DFT results

Compound; Symmetry; Theory; Remark; Result
HoRhIn5; P4/mmm; r²SCAN; metallic, and in good metals electrons carry most of the heat; "electronic heat conductivity λ_e at room temperature by the Wiedemann–Franz–Lorenz law 51 W/(m K); B/G 2.08; longitudinal sound velocity v_L 3.87 km/s; transverse acoustic velocity 2.10 km/s; average speed of sound 2.34 km/s; Debye temperature 246 K; minimum lattice thermal conductivity 0.56 W/(m K)"
YZrB4; Immm, no. 71; r²SCAN; metallic, and in good metals electrons carry most of the heat; "electronic heat conductivity λ_e at room temperature by the Wiedemann–Franz–Lorenz law 77 W/(m K); B/G 1.02; longitudinal sound velocity v_L 9.20 km/s; transverse acoustic velocity 6.00 km/s; average speed of sound 6.58 km/s; Debye temperature 877 K; minimum lattice thermal conductivity 2.4 W/(m K)"
SrIrSi; P4/nmm, no. 129; r2SCAN+rVV10; metallic, and in good metals electrons carry most of the heat; "Wiedemann–Franz estimate of the electron thermal conductivity in r2SCAN at room temperature 32 W/(m K); B/G 1.17; longitudinal sound velocity v_L 3.67 km/s; transverse acoustic velocity 2.32 km/s; average speed of sound 2.55 km/s; Debye temperature 263 K; minimum lattice thermal conductivity 0.56 W/(m K)"
YRu2GeSi; I4mm, no. 107; r²SCAN; metallic, and in good metals electrons carry most of the heat; "electronic heat conductivity λ_e at room temperature by the Wiedemann–Franz–Lorenz law 41 W/(m K); B/G 1.97; longitudinal sound velocity v_L 5.80 km/s; transverse acoustic velocity 3.19 km/s; average speed of sound 3.56 km/s; Debye temperature 411 K; minimum lattice thermal conductivity 1.0 W/(m K)"
SrPdSn3; I4mm, no. 107; r²SCAN; metallic, and in good metals electrons carry most of the heat; "electronic heat conductivity λ_e at room temperature by the Wiedemann–Franz–Lorenz law 31 W/(m K); B/G 3.23; longitudinal sound velocity v_L 3.60 km/s; transverse acoustic velocity 1.69 km/s; average speed of sound 1.90 km/s; Debye temperature 190 K; minimum lattice thermal conductivity 0.44 W/(m K)"
ScMg2Sn; P4/mmm, no. 123; r²SCAN; metallic, and in good metals electrons carry most of the heat; "electronic heat conductivity λ_e at room temperature by the Wiedemann–Franz–Lorenz law 73 W/(m K); B/G 1.30; longitudinal sound velocity v_L 5.51 km/s; transverse acoustic velocity 3.40 km/s; average speed of sound 3.75 km/s; Debye temperature 400 K; minimum lattice thermal conductivity 0.88 W/(m K)"
AgAu5Ga; P4/mmm, no. 123; r²SCAN; metallic, and in good metals electrons carry most of the heat; "electronic heat conductivity λ_e at room temperature by the Wiedemann–Franz–Lorenz law 96 W/(m K); B/G 6.77; longitudinal sound velocity v_L 3.16 km/s; transverse acoustic velocity 1.11 km/s; average speed of sound 1.26 km/s; Debye temperature 143 K; minimum lattice thermal conductivity 0.44 W/(m K)"
BaGdO2; R-3m, no. 166; r²SCAN; metallic, and in good metals electrons carry most of the heat; "Wiedemann–Franz estimate of the electron thermal conductivity in PBEsol at room temperature 31 W/(m K); B/G 1.64; longitudinal sound velocity v_L 4.92 km/s; transverse acoustic velocity 2.85 km/s; average speed of sound 3.17 km/s; Debye temperature 364 K; minimum lattice thermal conductivity 0.88 W/(m K)"
ZrIr; Pnma; r²SCAN; metallic, and in good metals electrons carry most of the heat; "Wiedemann–Franz estimate of the electron thermal conductivity in PBEsol at room temperature 20 W/(m K); B/G 3.33; longitudinal sound velocity v_L 4.52 km/s; transverse acoustic velocity 2.09 km/s; average speed of sound 2.36 km/s; Debye temperature 266 K; minimum lattice thermal conductivity 0.70 W/(m K)"
RuIr; Pmma, no. 51; r²SCAN; metallic, and in good metals electrons carry most of the heat; "electronic heat conductivity λ_e at room temperature by the Wiedemann–Franz–Lorenz law 90 W/(m K); B/G 2.07; longitudinal sound velocity v_L 5.81 km/s; transverse acoustic velocity 3.15 km/s; average speed of sound 3.52 km/s; Debye temperature 436 K; minimum lattice thermal conductivity 1.2 W/(m K)"
Zr2Ta2Rh; I4/mmm, no. 139; r²SCAN; metallic, and in good metals electrons carry most of the heat; "electronic heat conductivity λ_e at room temperature by the Wiedemann–Franz–Lorenz law 18 W/(m K); B/G 2.85; longitudinal sound velocity v_L 4.55 km/s; transverse acoustic velocity 2.22 km/s; average speed of sound 2.50 km/s; Debye temperature 280 K; minimum lattice thermal conductivity 0.71 W/(m K)"
TiTaW4; Cmmm, no. 65; r²SCAN; metallic, and in good metals electrons carry most of the heat; "electronic heat conductivity λ_e at room temperature by the Wiedemann–Franz–Lorenz law 76 W/(m K); B/G 2.57; longitudinal sound velocity v_L 4.83 km/s; transverse acoustic velocity 2.44 km/s; average speed of sound 2.74 km/s; Debye temperature 322 K; minimum lattice thermal conductivity 0.84 W/(m K)"
WRu7; P-6m2, no. 187; r²SCAN; metallic, and in good metals electrons carry most of the heat; "electronic heat conductivity λ_e at room temperature by the Wiedemann–Franz–Lorenz law 51 W/(m K); B/G 1.70; longitudinal sound velocity v_L 6.68 km/s; transverse acoustic velocity 3.84 km/s; average speed of sound 4.26 km/s; Debye temperature 529 K; minimum lattice thermal conductivity 1.4 W/(m K)"
Y3Pd2Ga; P4/mmm, no. 123; r²SCAN; metallic, and in good metals electrons carry most of the heat; "electronic heat conductivity λ_e at room temperature by the Wiedemann–Franz–Lorenz law 32 W/(m K); B/G 2.52; longitudinal sound velocity v_L 4.35 km/s; transverse acoustic velocity 2.22 km/s; average speed of sound 2.48 km/s; Debye temperature 264 K; minimum lattice thermal conductivity 0.62 W/(m K)"
Zr3P; P42/n, no. 86; r²SCAN; metallic, and in good metals electrons carry most of the heat; "Wiedemann–Franz estimate of the electron thermal conductivity in PBEsol at room temperature 3.7 W/(m K); B/G 1.87; longitudinal sound velocity v_L 5.86 km/s; transverse acoustic velocity 3.28 km/s; average speed of sound 3.65 km/s; Debye temperature 402 K; minimum lattice thermal conductivity 0.95 W/(m K)"
LaN2; C2/c, no. 15; r²SCAN; metallic, and in good metals electrons carry most of the heat; "electronic heat conductivity λ_e at room temperature by the Wiedemann–Franz–Lorenz law 29 W/(m K); B/G 2.37; longitudinal sound velocity v_L 5.16 km/s; transverse acoustic velocity 2.68 km/s; average speed of sound 3.00 km/s; Debye temperature 365 K; minimum lattice thermal conductivity 0.98 W/(m K)"
KRh2As2; I4/mmm, no. 139; r²SCAN; metallic, and in good metals electrons carry most of the heat; "electronic heat conductivity λ_e at room temperature by the Wiedemann–Franz–Lorenz law 31 W/(m K); B/G 1.65; longitudinal sound velocity v_L 3.95 km/s; transverse acoustic velocity 2.29 km/s; average speed of sound 2.54 km/s; Debye temperature 272 K; minimum lattice thermal conductivity 0.61 W/(m K)"
V4SiC2P; P-6m2, no. 187; r²SCAN; metallic, and in good metals electrons carry most of the heat; "electronic heat conductivity λ_e at room temperature by the Wiedemann–Franz–Lorenz law 24 W/(m K); B/G 1.73; longitudinal sound velocity v_L 8.63 km/s; transverse acoustic velocity 4.93 km/s; average speed of sound 5.48 km/s; Debye temperature 730 K; minimum lattice thermal conductivity 2.1 W/(m K)"
ScNbB4; P6/mmm; r²SCAN; metallic, and in good metals electrons carry most of the heat; "electronic heat conductivity λ_e at room temperature by the Wiedemann–Franz–Lorenz law 91 W/(m K); B/G 1.00; longitudinal sound velocity v_L 10.4 km/s; transverse acoustic velocity 6.81 km/s; average speed of sound 7.46 km/s; Debye temperature 1048 K; minimum lattice thermal conductivity 3.0 W/(m K)"
ScZrNi4Al2; P-6m2, no. 187; r²SCAN; metallic, and in good metals electrons carry most of the heat; "electronic heat conductivity λ_e at room temperature by the Wiedemann–Franz–Lorenz law 23 W/(m K); B/G 2.68; longitudinal sound velocity v_L 5.92 km/s; transverse acoustic velocity 2.95 km/s; average speed of sound 3.32 km/s; Debye temperature 406 K; minimum lattice thermal conductivity 1.1 W/(m K)"
Sc4RuAg3; P4/mmm; r²SCAN; metallic, and in good metals electrons carry most of the heat; "electronic heat conductivity λ_e at room temperature by the Wiedemann–Franz–Lorenz law 39 W/(m K); B/G 2.61; longitudinal sound velocity v_L 4.78 km/s; transverse acoustic velocity 2.41 km/s; average speed of sound 2.70 km/s; Debye temperature 301 K; minimum lattice thermal conductivity 0.75 W/(m K)"
Sc4Se3S; Cmmm; r²SCAN; metallic, and in good metals electrons carry most of the heat; "electronic heat conductivity λ_e at room temperature by the Wiedemann–Franz–Lorenz law 12 W/(m K); B/G 1.95; longitudinal sound velocity v_L 5.70 km/s; transverse acoustic velocity 3.15 km/s; average speed of sound 3.51 km/s; Debye temperature 387 K; minimum lattice thermal conductivity 0.91 W/(m K)"
ScRh2Si2; I4/mmm, no. 139; r²SCAN; metallic, and in good metals electrons carry most of the heat; "electronic heat conductivity λ_e at room temperature by the Wiedemann–Franz–Lorenz law 41 W/(m K); B/G 2.00; longitudinal sound velocity v_L 6.67 km/s; transverse acoustic velocity 3.65 km/s; average speed of sound 4.07 km/s; Debye temperature 488 K; minimum lattice thermal conductivity 1.3 W/(m K)"
Sc5As4Se; Immm; r²SCAN; metallic, and in good metals electrons carry most of the heat; "electronic heat conductivity λ_e at room temperature by the Wiedemann–Franz–Lorenz law 41 W/(m K); B/G 1.45; longitudinal sound velocity v_L 5.99 km/s; transverse acoustic velocity 3.59 km/s; average speed of sound 3.97 km/s; Debye temperature 432 K; minimum lattice thermal conductivity 0.98 W/(m K)"